With PET-MAD-S 1.6 (machine-learned potential), we obtain for Ta2W2C3N in Fmm2 a polycrystalline transverse sound velocity of 3.493 km/s and a Debye temperature from elastic constants of 520.6 K.